Simulation summary

Ti₃HfC₂As₂ [P3m1], (112̄0) surface, 6.4 Å thick film
functional: r2SCAN+SOC
remark: doubtful: it includes the strain energy of another functional's geometry
specific surface energy: 2.08 J/m2

Cr-Ru compound CrRu₃ [P6₃/mmc]
functional: DFT (r2SCAN)
lattice parameter along the a axis: 5.352 Å
cell parameter along the c axis: 4.201 Å
density ρ: 11.32 g/cm3
mean NN distance: 2.589 Å
average distance from Cr to its 12 nearest neighbors: 2.633 Å

Zr-Cu-Sn compound ZrCuSn [P6₃mc], V_Cu⁰ center, simulation box of 36 atoms
functional: DFT (LDA)
near-Fermi-level density of states (DOS, window half-width ≈ 0.4 eV): 0.423 states/eV per atom

zirconium monosulfide (ZrS) [P4/nmm], (100) surface, 12.5 Å thick film
functional: PET-OMAD-S (machine-learned potential)
specific surface energy: 1.37 J/m2

Y-Zr-Pd compound Y₂ZrPd₉ [P4/mmm]
functional: rev-vdW-DF2
near-Fermi-level density of states (DOS, window half-width ≈ 0.4 eV): 0.448 states/eV per atom

La-Rh-Co compound La₆RhCo [R3̄], Ni_Rh center, substituted fraction x = 1/4
functional: DFT-PBEsol
substitutional energy: 1.01 eV

TaSnSSe3 [P3m1], neutral Sn-on-Ta antisite, 24-atom cell
functional: r2SCAN+D3(BJ)
near-Fermi-level density of states (DOS, window half-width ≈ 0.4 eV): 0.213 states/eV per atom

MgZrRhZn [F-43m], (110) surface, 9.1 Å film
functional: DFT (r2SCAN)
work function: 3.81 eV

Sn₂SSe [Pmc2₁], two-dimensional structure, number of layers: 4
functional: rev-vdW-DF2
remark: doubtful
ionization energy: 4.62 eV

MgSc₂SnO₆ (magnesium scandium tin oxide) [P3̄m1], (101̄0) surface, 5.8 Å thick film
functional: HSEsol
calculated band gap Eg: 2.86 eV

Sc6AsP2Sb3 [C2/m], neutral O interstitial, 36-atom cell
functional: BEEF-vdW
near-Fermi-level density of states (DOS, window half-width ≈ 0.4 eV): 0.277 states/eV per atom

Sc₂GaAl₅N₈ (scandium gallium aluminum nitride) [Cm], V_Al⁰ center (site 4 of 4), simulation box of 64 atoms
functional: DD-r2SCANH
remark: doubtful
calculated largest energy gap near the Fermi level: 2.259 eV